First-principles data

According to ωB97X-D3(BJ), the gas-phase reaction Al(CH3)3 + Si(NH2)(OSiH3)3 → Al(NHSi(OSiH3)3)(CH3)2 + CH4 (second reactant: a molecular model of an amino group on oxide; surface modeled: silicon oxynitride) (remark: the new group bends back onto the metal, which a surface may not allow) has a zero-point contribution to the reaction enthalpy of 3.3 kJ/mol.